low-density amorphous InGaZnO4 (5.24 g/cm³), Ga atom (bonded to 4 O; 2.76 Å from the defect) at an O vacancy (charge +2; the missing O was bonded to 1 In, 1 Ga and 2 Zn; nearest metals In at 2.3 Å, Zn at 2.4 Å, Zn at 2.5 Å, Ga at 2.8 Å and Zn at 3.4 Å); r²SCAN (remark: not checked against measurements; a learned potential made the glass; without the cell's charged background, about 0.2 eV higher per unit of positive charge; with the core hole its sign may differ); Ga 1s XPS binding energy shift (initial-state approximation) referenced to the mean of all Ga sites in the defect-free film 1.02 eV; change in the atom's initial-state Ga 1s binding energy on introducing the defect 0.59 eV